monoclinic cadmium tin oxide CdSnO₂ (space group Cm) / SevenNet-l3i5+D3(BJ) (machine-learned potential) / volume 18.8 Å³ per atom
SnSb₂S₂Te₂, neutral Sb vacancy (next to 3 S and 3 Te) in a sheet, -0.5% equibiaxial in-plane strain on a 28-atom cell, with the pure elements as reservoirs / MACE-MPA-0+D3(BJ) (machine-learned potential) / defect formation energy 0.59 eV
rhombohedral CaCN₂ (space group R3̄m), neutral O at an interstitial site, 32-atom simulation cell / DFT-PBE / largest shift of a host atom 0.947 Å
tetragonal lithium scandium cobalt hydride LiScCoH₅ (space group P4/nmm), neutral H vacancy (3-fold site), supercell size: 32 atoms, reference: pure elements / PET-OMat-S (machine-learned potential) / defect formation energy 0.45 eV
4H-Cu (space group P63/mmc) / DFT-PBEsol / lattice constant a 2.524 Å / lattice constant c 8.232 Å / density 9.291 g/cm³ / mean distance to the nearest neighbour 2.522 Å / shortest distance between two atoms 2.522 Å [expt.: Cu (fcc, Fm-3m): density = 8.9 g/cm³]
2H beta-GaSe, atomically thin sheet, layer count 4 / DFT (LDA) / ionization potential 5.41 eV [expt.: GaSe (phase not stated): ionisation energy = 5.4 eV]
zinc-blende BP (space group F4̄3m), (110) slab, slab thickness = 9.6 Å / DFT-PBEsol / mean distance to the nearest neighbour 1.925 Å / distance between the film's outermost nuclei 8.274 Å / shortest distance between two atoms 1.889 Å
gamma-CuBr (space group F-43m), (110) surface, 7.9 Å film / DFT-PBEsol / calculated band gap 1.14 eV [expt.: bulk CuBr (γ, F-43m): band gap = 2.91 eV (298 K, direct)]